Q: What does hybrid DFT (HSE06) give for cubic Ca2AgGa in Fm-3m?
A: The enthalpy of formation is -0.34 eV per atom.

Q: What does DFT (r2SCAN) give for orthorhombic Rh3In4 in Cmmm?
A: The enthalpy of formation is -0.49 eV per atom.

Q: What does N12 give for tetragonal ordered Cd0.8Zn0.2Se in I-4m2?
A: The enthalpy of formation is -0.55 eV per atom.

Task: estimate the DFT-PBEsol result for Hf2W3CN4 in P3m1.
Answer: enthalpy of formation -0.83 eV per atom